Simulation summary

## free-standing (110) slab of tetragonal (P42/nmc) ZrO2 with 8 cation layers, Miller indices referred to a 3.6 × 3.6 × 5.2 Å cell, 2 H2O adsorbed per 26 Å² surface cell on each side
r2SCAN on r2SCAN+rVV10 geometries results
remark: not checked against measurements
excess energy over the bulk monoclinic (P21/c) polymorph and free H2O molecules at 0 K: 26.5 meV per cation
parent bulk phase energy with the monoclinic (P21/c) bulk set to zero: 79.8 meV per cation

## the gas-phase ion-pair formation e⁻ + MoCp2(NH2) → MoCp(NH2)⁺ + Cp⁻ + e⁻
ωB97M-V//ωB97X-D3(BJ) results
remark: not checked against measurements
thermodynamic threshold energy at 0 K: 7.74 eV

## amorphous InGaZnO4 quenched at 3 K/ps, Zn atom (bonded to 4 O; to 5 O without the defect; 3.41 Å from the defect) at interstitial H (charge -1; as a hydroxyl; nearest metals Ga at 2.4 Å, Ga at 2.4 Å, Zn at 2.5 Å, In at 3.1 Å and In at 3.2 Å)
HSE06 on r2SCAN geometries results
remark: such values missed their lab check; a learned potential made the glass; metals trap two of the electrons, and in HSE06 such forms are almost never as stable as charge +1; includes a lasting rearrangement of the glass
C_Q (e²qQ/h) of ⁶⁷Zn: 23.9 MHz

## amorphous multicomponent oxide with In, Ga and Zn cations in a mole ratio of 5:1:3, In atom (bonded to 5 O at 2.04 to 2.20 Å), quenched structure 4, no defects
HSE06 on r2SCAN geometries results
remark: such values missed their lab check, which had only other elements; a learned potential made the glass
¹¹⁵In NMR quadrupolar coupling parameter C_Q: 435 MHz

## NiSi(010) (clean surface, Pnma indexing, b = shortest axis), surface Ni atom (bonded to 5 Si, and to Ni of the adsorbate; 0.1 Å below the adsorbate-free surface's top heavy atom) beside reacted Ni(CO)4 (split into C3NiO3 (on Ni and Si) and CO (on Ni)), at a coverage of 0.89/nm²
r2SCAN+rVV10 results
remark: the thin slab distorts; the surface is metastable, as it has a lower form; other products may be lower
min. Ni-Si bond distance: 2.28 Å
Ni-Si bond length (max): 2.65 Å
bond length from surface Ni to adsorbate Ni: 2.58 Å

## Li2AuIn (space group F-43m), r2SCAN structure
r2SCAN with spin–orbit coupling + Boltzmann transport with a constant mean free path results
remark: not checked against measurements
transverse orbital magnetoresistance ratio averaged over three axes for field times mean free path of 100 T nm: 0.34 %
transverse orbital magnetoresistance ratio averaged over three axes for field times mean free path of 1000 T nm: 16 %
longitudinal orbital magnetoresistance Δρ/ρ at Bℓ = 100 T nm, averaged over three axes: 0.24 %
longitudinal orbital magnetoresistance Δρ/ρ at Bℓ = 1000 T nm, averaged over three axes: 9.2 %

## free-standing (001) slab of tetragonal (P42/nmc) Hf0.5Zr0.5O2 with 4 cation layers, indexed on a 3.6 × 3.6 × 5.2 Å cell, Hf and Zr in alternate planes, in-plane lattice relaxed, with areas as cut, bare
r2SCAN+rVV10 results
remark: not checked against measurements
parent bulk phase energy with the monoclinic (P21/c) bulk set to zero: 94.5 meV per cation

## hexagonal LiPt (space group P-6m2)
r2SCAN with spin–orbit coupling + Boltzmann transport results
remark: the same calculation in r2SCAN missed its lab check
phonon-limited electrical resistivity along a at 673 K: 9.81 uOhm cm
phonon-limited electrical resistivity along c at 673 K: 33.7 uOhm cm
direction-averaged phonon-limited resistivity at 673 K: 12.8 uOhm cm

## clean Ru(0001), tricarbonyl(2,3-dimethylbutadiene)ruthenium adsorbed on a full inhibitor layer of butanethiol (bound by BuSH → C4H9S* + ½ H2; 5.7 per nm²), at a gas pressure of 10 Pa, in a 1.57 nm² simulation cell
transition-state theory on r2SCAN+rVV10 results
remark: not checked against measurements; with estimated vibrations
base-10 logarithm of the equilibrium fractional coverage of the intact adsorbate at 250 °C, without reactions: -10.5

## fcc Ir(111) roughened by a two-layer-high mound of about one monolayer of its own atoms, A = 102 Å² per surface cell
r2SCAN results
remark: not checked against measurements
share of surface-reflected electrons that conserve k∥: 0.14
fraction of electrons undergoing interband reflection: 0.53

## Ge–H cleavage of GeH(GeH3)2-H by OH⁻ (germanium cluster model, aqueous), 2 extra explicit H2O, [etchant] = 1 M, associative pathway
ωB97M-V/SMD//B3LYP-D4 results
remark: this method missed its lab check; rough, as its top isn't a saddle; ωB97M-V's barriers for Ge and SiGe are far above those from measured etch rates
Gibbs free energy barrier at 25 °C (largest rise from the reactants or any preceding minimum): 111.4 kJ mol⁻¹
log10 of the per-bond transition state theory rate in s⁻¹ at 25 °C in 1 M etchant: -6.7
log k_2 (Eyring, per bond, k_2 in M⁻¹ s⁻¹, 25 °C, infinite dilution): -6.7

## TiOsGe (space group Ima2), r2SCAN structure, axes c < a < b
PBEsol + Boltzmann transport with a constant mean free path results
remark: the same calculation in r2SCAN missed its lab check; the mean Hall coefficient's sign depends on the scattering that is assumed; so anisotropic that a polycrystal's value can lie far from the mean
ordinary low-field Hall coefficient R_H for B ∥ a at 295 K (negative for electrons): -1.41 ×10⁻¹⁰ m³/C
ordinary low-field Hall coefficient R_H for B ∥ b at 295 K (negative for electrons): 9.89 ×10⁻¹⁰ m³/C
ordinary weak-field Hall coefficient at 295 K with the field along the c axis (negative for electron-like carriers): -8.46 ×10⁻¹⁰ m³/C
orientation-averaged normal Hall coefficient at 295 K (low field, negative for n-type conduction): 0.008 ×10⁻¹⁰ m³/C